With r2SCAN meta-GGA, we obtain for Al8SiCN4S2 (space group Amm2) (-4.5% uniaxial strain along [100]) a calculated electronic band gap of 0.00 eV.